Simulation summary

| Compound | Space group | System | Functional | Result |
|---|---|---|---|---|
| beta-Si3N4 | P63/m | +2.25% biaxial strain in the (0001) plane | PET-OMat-S (machine-learned potential) | strain-induced change in total energy 17.22 meV per atom; average of the two in-plane principal stresses (tension taken as positive) 11.24 GPa |
| SnHf₂GeO₈ | Immm, no. 71 | (100) in-plane biaxial strain of +1% | DFT (PBEsol) | strain-induced change in total energy 2.577 meV per atom; average of the two in-plane principal stresses (tension taken as positive) 3.470 GPa |
| FeBi₂ScO₆ | R3, no. 146 | (0001) in-plane biaxial strain of +1% | CHGNet 0.3.0 (machine-learned potential) | strain-induced change in total energy 1.688 meV per atom; average of the two in-plane principal stresses (tension taken as positive) 1.994 GPa |
| SiGe3 | P-6m2 | -1% uniaxial strain along [1-100] | GFN1-xTB (tight binding) | strain-induced change in total energy 0.744 meV per atom; uniaxial tensile stress (negative in compression) -0.988 GPa |
| cubic zinc selenide | - | (001) in-plane biaxial strain of +1% | DFT (PBEsol) | strain-induced change in total energy 0.985 meV per atom; average of the two in-plane principal stresses (tension taken as positive) 0.764 GPa |
| Ge2Sb2Te5 | Cm | +2.4% uniaxial strain along [010] | SevenNet-0 (machine-learned potential) | strain-induced change in total energy 5.159 meV per atom; uniaxial tensile stress (negative in compression) 2.056 GPa |
| GaIn₅As₆ | Pm, no. 6 | (010) in-plane biaxial strain of -1.5% | PET-OMAD-S (machine-learned potential) | strain-induced change in total energy 3.934 meV per atom; average of the two in-plane principal stresses (tension taken as positive) -1.550 GPa |
| TiZrBa₂O₆ | P4/mmm, no. 123 | (001) in-plane biaxial strain of +1% | MACE-MPA-0+D3(BJ) (machine-learned potential) | strain-induced change in total energy 2.796 meV per atom; average of the two in-plane principal stresses (tension taken as positive) 3.125 GPa |
| orthorhombic dicalcium silicide | - | uniaxial strain ∥ [010]: -1% | DFT (r2SCAN) | strain-induced change in total energy 0.546 meV per atom; uniaxial tensile stress (negative in compression) -0.601 GPa |
| MnCoF4 | Cmmm | -0.8% uniaxial strain along [100] | MACE-MPA-0 (machine-learned potential) | strain-induced change in total energy 0.310 meV per atom; uniaxial tensile stress (negative in compression) -0.929 GPa |
| B₄N₃P | Pmm2, no. 25 | uniaxial strain ∥ [010]: +2.4% | GFN1-xTB (tight binding) | strain-induced change in total energy 7.292 meV per atom; uniaxial tensile stress (negative in compression) 13.10 GPa |
| HfGeSi₄N₈ | I4̄, no. 82 | uniaxial strain ∥ [001]: +1% | DFT (PBEsol) | strain-induced change in total energy 0.276 meV per atom; uniaxial tensile stress (negative in compression) 0.926 GPa |